Computed values

Within SevenNet-0 (machine-learned potential), wurtzite indium monoarsenide (biaxial ε$_∥$ = -0.5%, (0001) plane) is found to have a lowest q = 0 optical phonon frequency ν$_{opt}$ (minus sign if imaginary) of 43.29 cm^-1. orthorhombic neodymium oxide chloride (space group Cmme) (at the lattice parameters of NdOBr) was studied in DFT (PBEsol), where its avg. NN distance r$_{NN}$ equals 2.588 Å and its mean Cl-site bond distance (CN = 18) equals 3.531 Å.